Computed values

free-standing (100) slab of tetragonal (P42/nmc) HfO₂ with 12 cation layers, indexed on a 3.6 × 3.6 × 5.2 Å cell, bare by r2SCAN+rVV10 (remark: not checked against measurements; it may have no barrier to the lower form; only metastable) => mean cation Bader charge in cation layer 1 (counted from the face with the higher vacuum level) 2.61 e, mean cation Bader charge in cation layer 2 (counted from the face with the higher vacuum level) 2.64 e, mean cation Bader charge in cation layer 3 (counted from the face with the higher vacuum level) 2.68 e, mean cation Bader charge in cation layer 4 (counted from the face with the higher vacuum level) 2.67 e, mean cation Bader charge in cation layer 5 (counted from the face with the higher vacuum level) 2.68 e, mean cation Bader charge in cation layer 6 (counted from the face with the higher vacuum level) 2.67 e
unsupported 8-cation-layer (011) slab cleaved from ferroelectric o-ZrO₂ (Pca21), polar axis c, with 1 × (NH2⁻ added on the positive face and H⁺ added on the negative face) per 38 Å² cell by r2SCAN+rVV10 (remark: not checked against measurements) => mean cation Bader charge in cation layer 1 (counted from the polarization's positive face) 2.61 e, mean cation Bader charge in cation layer 2 (counted from the polarization's positive face) 2.66 e, mean cation Bader charge in cation layer 3 (counted from the polarization's positive face) 2.68 e, mean cation Bader charge in cation layer 4 (counted from the polarization's positive face) 2.67 e, mean cation Bader charge in cation layer 5 (counted from the polarization's positive face) 2.68 e, mean cation Bader charge in cation layer 6 (counted from the polarization's positive face) 2.68 e
unsupported (0001) slab of corundum-type α-Ga₂O₃ (space group R-3c) containing 8 cation layers, indexed on a 5.0 × 5.0 × 13.4 Å cell, bare by r2SCAN+rVV10 (remark: not checked against measurements) => mean cation Bader charge in cation layer 1 (counted from the surface, mean of both faces) 1.91 e, mean cation Bader charge in cation layer 2 (counted from the surface, mean of both faces) 1.98 e, mean cation Bader charge in cation layer 3 (counted from the surface, mean of both faces) 1.97 e, mean cation Bader charge in cation layer 4 (counted from the surface, mean of both faces) 1.98 e
a free-standing (101) film of 6 cation layers cut from rutile (P42/mnm) TiO2, 2×1 cell, with 1 NH3 taken up on each face per 50 Å² cell by r2SCAN+rVV10 (remark: not checked against measurements) => mean cation Bader charge in cation layer 1 (counted from the surface, mean of both faces) 2.29 e, mean cation Bader charge in cation layer 2 (counted from the surface, mean of both faces) 2.35 e, mean cation Bader charge in cation layer 3 (counted from the surface, mean of both faces) 2.36 e